| Compound | Space group | System | Method | Electron affinity [eV] |
|---|---|---|---|---|
| MnInAlTe4 (100) | I-4, No. 82 | outermost layer half a plane of Te, subsurface MnInAl, from the bulk band edges | hybrid DFT (HSE06) | 4.4 |
| AgZnGaS3 | Cm | (010) surface, ending in AgZnGaS3 over AgZnGaS3, from the bulk band edges | DFT (r2SCAN) | 4.4 |
| stibnite Sb2S3 | Pnma | (201) surface, ending in S over 2 Sb, from the bulk band edges | hybrid DFT (HSE06) | 3.9 |
| ordered Mg0.2Cd0.8Te (1110) | I-4m2, No. 119 | outermost layer MgCd4Te5, subsurface MgCd4Te5, from the bulk band edges | r²SCAN+rVV10 | 4.2 |
| MgB7 (110) | Imma, No. 74 | outermost layer half a plane of B, subsurface B, from the bulk band edges | DFT (r2SCAN) | 3.4 |
| Zn3Mo2O9 (010) | P21/m, No. 11 | outermost layer half a plane of Zn, subsurface 2 O, from the bulk band edges | hybrid DFT (HSE06) | 3.5 |
| cubic YOF (211) | F-43m, No. 216 | outermost layer half a plane of YOF, subsurface YOF, from the bulk band edges | DFT (r2SCAN) | 0.4 |
| SrBiTaO6 | P-31c | (0001) surface, ending in half a plane of Sr over 3 O, from the bulk band edges | hybrid DFT (HSE06) | 3.3 |
| C4H6Mn2O6 (10-2) | P21/c, No. 14 | outermost layer H, subsurface O, from the bulk band edges | r²SCAN+U+rVV10 | 1.7 |
| BaIr2Si9 (001) | C2/c, No. 15 | outermost layer Si, subsurface 2 Si, from the bulk band edges | DFT (r2SCAN) | 3.9 |
| Sr2Cu2CoO2Se2 | I4/mmm | (101) surface, ending in half a plane of Sr over O, from the bulk band edges | DFT (r2SCAN) | 1.3 |
| Sr3Mg2Cu2As4 | P-3m1 | (01-11) surface, ending in Sr (out of SrAs) over Cu, As (out of SrAs) and As, from the bulk band edges | hybrid DFT (HSE06) | 1.2 |